Within r²SCAN+U, mullite-type Mn2BiO5 is found to have an RMS atomic displacement (O, a axis, 298 K) of 0.088 Å, a square root of the b-axis mean-square displacement of O at 298 K of 0.075 Å and a root-mean-square displacement of oxygen along the c axis at 298 K of 0.071 Å.
Within r2SCAN meta-GGA, MgCaSi2O6 (C2/c) is found to have an electron Fröhlich coupling constant of 2.36, a polaron binding energy for electrons of 170 meV, a polaron effective mass m*p (electron) of 0.77 mₑ and an average energy of the polar longitudinal-optic modes of 70 meV.
Within r2SCAN meta-GGA, CuPt-ordered InAs0.5P0.5 is found to have a (∂Eg/∂T)_V at 300 K of -0.24 meV/K, a constant-volume zero-point band-gap renormalisation of -32 meV and a vibrational correction to the static bandgap at 300 K without lattice expansion of -87 meV.
Within r2SCAN meta-GGA, RhScF6 (R-3) (at 600 K) is found to have a 50% quantile of the κL-weighted phonon frequency distribution for a 100 nm grain size of 77 cm-1 and a 90% quantile of the κL-weighted phonon frequency distribution for a 100 nm grain size of 299 cm-1.